compound & symmetry & theory & result \\
\hline
sodium barium phosphide NaBaP & P-62m & r²SCAN & computed Kane parameter E_p for the transition across the lowest direct bandgap 0.75 eV \\
potassium niobium oxide KNbO2 & P63/mmc & r²SCAN & computed Kane parameter E_p for the transition across the lowest direct bandgap 2.97 eV \\
rubidium nickel chloride Rb2NiCl6 & I4/mmm & r2SCAN+rVV10 & computed Kane parameter E_p for the transition across the lowest direct bandgap 3.05 eV; computed optical absorption edge minus bandgap 0.08 eV \\
cubic cesium tin bromide & Pm-3m & r2SCAN+rVV10 & computed Kane parameter E_p for the transition across the lowest direct bandgap 10.53 eV \\